DFT results

According to DFT (PBEsol), Zr₃PbC in Cmcm, no. 63 (+1.6% biaxial strain in the (010) plane, other dimensions held) has a D(E) averaged from about 0.2 eV below to about 0.2 eV above EF of 0.508 states/eV per atom, a strain energy per atom of 9.423 meV per atom and an avg. in-plane stress (+ = tension) of 4.900 GPa.

According to MACE-MPA-0 (machine-learned potential), Ta6Zr6PdPt3 in R3 (remark: without LO-TO splitting) has a highest phonon wavenumber at q = 0 (without LO–TO splitting) of 160 1/cm.

As measured, As2Se3 (amorphous) has an optical gap of 1.75 eV (approximate). According to rev-vdW-DF2, arsenic(III) selenide (As₂Se₃) in P-3m1, no. 164 has a theoretical electronic band gap of 0.40 eV.

According to rVV10, C₃₄H₂₂S₄ in C2/m, no. 12 has a volumetric mass density of 1.418 g cm⁻³, a mean distance to the closest neighbouring atom of 1.198 Å, a minimum first-shell coordination distance d_min of S of 1.762 Å and a first-shell S bond distance (max.) of 1.766 Å.

According to WC, AgAl in P213 has a D(E) averaged from about 0.2 eV below to about 0.2 eV above EF of 0.214 states/eV per atom.

According to r2SCAN meta-GGA, VAl₁₂ in Im-3, no. 204 has a volume of 16.4 Å³/atom.

At the r2SCAN meta-GGA level, Mo₃CrAl₂C₂ in P3m1, no. 156 shows a D(E) averaged from about 0.2 eV below to about 0.2 eV above EF of 0.574 states/eV per atom.

At the MVS level, C₁₂H₁₂Br₄CuN₂ in P-1, no. 2 (remark: doubtful: a missing or small moment may come from starting with too little spin, or none) shows a D(E) averaged from about 0.4 eV below to about 0.4 eV above EF of 0.083 states/eV per atom.